Simulation summary

- Cs3TaSe3Te [Cmc21]: HSE mass per unit volume 4.463 g/cc, average nearest-neighbor distance ⟨dNN⟩ 2.875 Å, cell parameter a 11.17 Å, cell parameter along the b axis 13.75 Å, c-axis length 9.145 Å, mean first-shell distance ⟨R⟩ for the Cs site 4.000 Å
- Zr₂Ni₃Si₄ [P3̄m1, #164]: MACE-MPA-0 (machine-learned potential) elastic modulus C44 36.32 GPa, Voigt-Reuss-Hill Poisson ratio ν_VRH 0.357, polycrystalline longitudinal elastic wave velocity vl 5.624 km/s, polycrystalline transverse sound velocity 2.650 km/s, ΘD (elastic) 356.6 K
- Pd5Si2 [C2/c], at 8 GPa: r²SCAN cell volume per atom 14.1 Å3/atom
- C2CdN2 [P42/mnm]: HSE06+D3 mass per unit volume 2.834 g/cc, average nearest-neighbor distance ⟨dNN⟩ 1.367 Å, cell parameter a 7.118 Å, c-axis length 3.803 Å, mean Cd-site bond distance (CN = 2) 2.192 Å; vs measured: C2CdN2 (cubic, Pn-3m): density 2.23 g/cm³ (298 K)
- AuNiAl₂ [P3m1, #156]: GGA-PBEsol DOS near EF (about ±0.2 eV) 0.401 states/eV per atom
- Ge₂SnSSe₂ [P3̄m1, #164]: GGA-PBEsol cell volume per atom 22.1 Å3/atom
- mitrofanovite Pt3Te4 [R-3m]: HSE12s DOS near EF (about ±0.2 eV) 0.265 states/eV per atom
- Sr₄MgO₅ [I4/mmm, #139]: MACE-MPA-0 (machine-learned potential) K0 85 GPa
- C₂₈H₁₆S₂ [P2₁/c, #14], under 6 GPa pressure: PET-OMAD-S+D3(BJ) (machine-learned potential) softest optical mode frequency at q = 0 (negative if unstable) 39.37 cm⁻¹
- Rb2KAg3Sb2 [R-3m], +2% biaxial strain in the (10-10) plane: GGA-PBEsol E(ε) − E(0) 2.116 meV per atom, average in-plane normal stress (+ tensile, − compressive) 0.524 GPa
- Au3Cu3Ga2 [Pmmm]: r²SCAN cell volume per atom 14.7 Å3/atom
- TaNiTe₅ [Cmcm, #63]: r2SCAN+rVV10 cell volume per atom 26.7 Å3/atom
- Zr₃Ga₄ [Immm, #71], biaxially strained by +1% in the (001) plane: r²SCAN cell volume per atom 18.9 Å3/atom
- Cd₂HgS₂Te [Imm2, #44]: GGA-PBEsol cell parameter a 4.295 Å, cell parameter along the b axis 12.88 Å, c-axis length 6.045 Å, mass per unit volume 6.132 g/cc, average nearest-neighbor distance ⟨dNN⟩ 2.580 Å
- Rb₃CrO₈ [I4̄2m, #121]: vdW-DF2 calculated band gap 1.66 eV
- RuRhNiAg [Cmm2, #35]: optPBE-vdW DOS near EF (about ±0.2 eV) 1.435 states/eV per atom, Fermi-surface average of vF 2.617 10⁵ m/s